| Compound | Symmetry | System | Functional | Remark | Result |
|---|---|---|---|---|---|
| TaWCN | Pmm2 | neutral vacant nitrogen site, simulation box of 32 atoms | GGA-PBEsol | doubtful | density of states within about 0.4 eV of the Fermi level 0.167 states/eV per atom |
| TaWS2Se2 | P-6m2 | neutral vacant tungsten site, simulation box of 24 atoms | LDA | - | density of states within about 0.4 eV of the Fermi level 0.714 states/eV per atom |
| TaMo2B6 | P6/mmm | - | GGA-PBEsol | - | density of states within about 0.4 eV of the Fermi level 0.447 states/eV per atom |
| PtNi3Si4 | R3 | aluminum at the silicon position (next to 6 Ni, 1 Pt and 6 Si), 6.25% Al doping | GGA-PBE | - | density of states within about 0.4 eV of the Fermi level 0.385 states/eV per atom |
| SrScB4C4 | P4/m | - | optB88-vdW | - | density of states within about 0.4 eV of the Fermi level 0.123 states/eV per atom |
| NbMo3O8 | - | sheet | GGA-PBEsol | - | density of states within about 0.4 eV of the Fermi level 0.127 states/eV per atom |
| ordered Hf0.6Zr0.4C | R-3m | - | GGA-PBEsol | - | density of states within about 0.4 eV of the Fermi level 0.156 states/eV per atom |
| RuCuAl4 | I422 | nickel at the copper position, on 1 of 4 sublattice sites | GGA-PBEsol | - | density of states within about 0.4 eV of the Fermi level 0.495 states/eV per atom |
| NiPtTe4 | C2/m | - | optB88-vdW | - | density of states within about 0.4 eV of the Fermi level 0.451 states/eV per atom |
| MnAuIn4 | I422 | - | MS2 | - | density of states within about 0.4 eV of the Fermi level 0.548 states/eV per atom; spin polarisation near the Fermi level -29.04 %; largest spin moment on one atom 3.736 μB |
| WSiC2 | P3m1 | neutral vacant tungsten site (site 2 of 2), simulation box of 32 atoms | PBE+rVV10L | - | density of states within about 0.4 eV of the Fermi level 0.302 states/eV per atom |
| Li4AgCuBi2 | R3m | tin at the bismuth position (next to 3 Ag, 1 Cu and 10 Li), 25% Sn doping | GGA-PBEsol | - | density of states within about 0.4 eV of the Fermi level 0.128 states/eV per atom |
| Hf2TaTiSi8 | Pm | - | GGA-PBEsol | - | density of states within about 0.4 eV of the Fermi level 0.343 states/eV per atom; energy of mixing from HfTiSi4 and HfTaSi4 in the P21/m structure -3.814 meV/atom |
| delta-titanium hydride | - | lead at the titanium position, on 1 of 8 sublattice sites | GGA-PBEsol | - | density of states within about 0.4 eV of the Fermi level 0.461 states/eV per atom |
| SnSiGe2 | P-4m2 | - | GGA-PBEsol | - | density of states within about 0.4 eV of the Fermi level 0.059 states/eV per atom; shear modulus (Hill average) 40.79 GPa; Young's modulus (Hill average) 101.0 GPa; energy of mixing from SiGe and SnGe in the F-43m structure 43.21 meV/atom; Poisson's ratio (Hill average) 0.238; longitudinal speed of sound in a polycrystal 4.909 km/s |
| rock-salt lanthanum arsenide | - | - | vdW-DF | doubtful | density of states within about 0.4 eV of the Fermi level 0.117 states/eV per atom |